We ran r2SCAN+U+rVV10 on WCl3 (tungsten trichloride) in R-3c, rhombohedral and found that its largest atomic moment is 1.86 μB, its magnetisation is 0.00 T and its lead of parallel spins over the best other order is -8.8 meV per magnetic atom. We ran r2SCAN+U on SrGd2Fe2O7 in Cmc21 and found that its largest atomic moment is 6.83 μB, its magnetisation is 0.00 T and its lead of parallel spins over the best other order is -137 meV per magnetic atom.